Simulation summary

Crystal & Theory & Result \\
\hline
Al(CH₃)F(ads) on RhAl(110) with Al/Rh termination & rev-vdW-DF2 & shortest adsorbate-to-substrate Al–Rh bond distance 2.56 Å; shortest Al_ads–Al_surf distance 2.74 Å; shortest adsorbate-to-substrate F–Al bond distance 1.92 Å; intra-adsorbate Al–C bond length 1.95 Å; intra-adsorbate C–H bond length 1.10 Å; intra-adsorbate Al–F bond length 1.83 Å \\
AlH₃(N(CH₃)₃)/Rh(111) & rev-vdW-DF2 & shortest adsorbate-to-substrate Al–Rh bond distance 2.37 Å; shortest adsorbate-to-substrate H–Rh bond distance 1.64 Å; intra-adsorbate Al–N bond length 2.00 Å; intra-adsorbate C–N bond length 1.49 Å; longest aluminum-hydrogen bond length in the adsorbate 1.94 Å \\